DFT results

Crystal	Space group	System	Method	Remark	Result
Nb12O29	C2/m	+1.6% biaxial strain in the (100) plane	DFT (LDA)	-	density of states within about 0.4 eV of the Fermi energy 0.174 states/eV per atom
Sc2ZrNiCu2Ga3	Imm2	-	DFT-PBEsol	-	density of states within about 0.4 eV of the Fermi energy 0.512 states/eV per atom; ΔE relative to the Amm2 configuration -0.360 meV/atom
Mn₃FeCo₁₂	Im3̄m	using the Mn₃FeIr₁₂ cell parameters	DFT-PBEsol	doubtful	density of states within about 0.4 eV of the Fermi energy 1.529 states/eV per atom; maximum atom-resolved spin moment 3.341 μ_B
Ni5Au3In4	P3m1	-	DFT-r2SCAN	-	density of states within about 0.4 eV of the Fermi energy 0.581 states/eV per atom
Sn3As2Se6	P-31m	on the lattice of Sn3Sb2Se6	DFT-r2SCAN	-	density of states within about 0.4 eV of the Fermi energy 0.152 states/eV per atom
RuTiTaO₆	P4₂nm	-1.5% isotropic strain within the (001) plane	DFT-PBEsol	-	density of states within about 0.4 eV of the Fermi energy 0.359 states/eV per atom; spin polarisation in the vicinity of the Fermi level -50.06 %; maximum atom-resolved spin moment 0.744 μ_B; energy relative to the unstrained structure 5.747 meV/atom; average in-plane stress (tensile positive) -5.300 GPa
LaCu3O4	Pm-3n	-	mBEEF	-	density of states within about 0.4 eV of the Fermi energy 0.407 states/eV per atom
PdNi₅Te₆Se₂	R3m	at 2 GPa	TM	-	density of states within about 0.4 eV of the Fermi energy 0.600 states/eV per atom
Mn₂Co₂Al₇	C2/m	+2% isotropic strain within the (001) plane	mBEEF	-	density of states within about 0.4 eV of the Fermi energy 0.388 states/eV per atom; spin polarisation in the vicinity of the Fermi level -23.51 %; maximum atom-resolved spin moment 2.747 μ_B
ZrNb₃Pt₈	Immm	-	vdW-DF	-	density of states within about 0.4 eV of the Fermi energy 0.435 states/eV per atom
TaGa₂O₄	Imma	-	DFT-PBEsol	-	density of states within about 0.4 eV of the Fermi energy 0.211 states/eV per atom
Co4Au5	I4/mmm	spins ferromagnetic	PBEsol+SOC	-	density of states within about 0.4 eV of the Fermi energy 1.116 states/eV per atom; maximum atom-resolved spin moment 1.806 μ_B; largest magnitude of the atomic orbital moment μL 0.069 μ_B
NbW₂Al	P4/mmm	P4/mmm atomic arrangement with 33% mixed pairs	DFT-r2SCAN	-	density of states within about 0.4 eV of the Fermi energy 0.652 states/eV per atom; ΔE relative to the I4/mmm configuration -75.81 meV/atom
UMo2	Cmcm	-	HSEsol	-	density of states within about 0.4 eV of the Fermi energy 1.155 states/eV per atom
B₂NAs	Cm	-	HLE17	-	density of states within about 0.4 eV of the Fermi energy 0.150 states/eV per atom
Nb₅CrC₃N₃	P3m1	-	DFT-r2SCAN	-	density of states within about 0.4 eV of the Fermi energy 0.438 states/eV per atom